RPBE on r2SCAN geometries gives one impact of a neutral 25 eV He atom on uncovered W(100) substrate (normal incidence, aim line 1.81 Å off one topmost W and 1.89 Å off a second topmost W, 0 K, frame of greatest force on the projectile) (remark: not checked against measurements; one trajectory, not a mean) a potential energy relative to the slab at rest and the projectile at infinity of 24.01 eV.
r2SCAN predicts that one impact of a neutral 50 eV Ar atom on Cl-exchanged β-Si3N4(0001) (6.0 NH2 and 6.0 NH per nm², 6.0 NH2→Cl exchanges per nm²) (normal incidence, impact parameter 0.08 Å to H (0.7 Å above the top) and 0.49 Å to N (0.1 Å below the top), slab at 0 K, at the instant of peak force on the projectile) (remark: not checked against measurements; one trajectory, not a mean) has a potential energy relative to the slab at rest and the projectile at infinity of 18.33 eV.
PBEsol on r2SCAN geometries predicts that one impact of a neutral 50 eV Ar atom on initially clean buckled-dimer Si(100)-p(2×2) with 13.5 F atoms added per nm² (incident at 55° from the normal, on a line that passes 1.98 Å from F 1.0 Å above the top and 0.81 Å from F 0.9 Å above the top, slab at 0 K, at the moment of the greatest force on the projectile) (remark: not checked against measurements; one trajectory, not a mean) has a potential energy relative to the slab at rest and the projectile at infinity of 12.70 eV.